Calculated properties

Within transition-state theory on rev-vdW-DF2//r²SCAN+rVV10, the reaction O-H* + Ru(EtCp)(NC4H4) → O-Ru(EtCp)* + pyrrole (Ru(EtCp)(NC4H4) = (ethylcyclopentadienyl)(pyrrolyl)ruthenium) at a full inhibitor layer of bis(dimethylamino)dimethylsilane (bound by SiMe2(NMe2)2 + H* → SiC4H12N* + C2H7N; 2.1 per nm²) on amorphous SiO2 with 4.1 OH per nm² (1.45 nm² cell, gas at 10 Pa) (remark: not checked against measurements; one patch of a glass that a learned potential made; the slab has a lower form; with estimated vibrations) is found to have a Arrhenius activation energy of desorption of the gaseous product (250 °C) of 0.64 eV and a log10 of the rate constant of desorption of the gaseous product in s⁻¹ (250 °C) of 11.6.